Simulation summary

| compound | system | theory | remark | core-level In 3d5/2 binding-energy shift (relative to the substrate's own line) [eV] |
|---|---|---|---|---|
| clean (110) surface of InP | surface In atom (bonded to 3 P, and to Cl of the adsorbate; 0.3 Å below the adsorbate-free surface's top heavy atom) beside reacted SiCl4 (split into Cl3Si (on P) and Cl (on In)), surface coverage 0.68 nm⁻² | PBEsol ΔSCF on r²SCAN+rVV10 geometries | its lab check passed, but had no case like this; other products may be lower | 0.08 |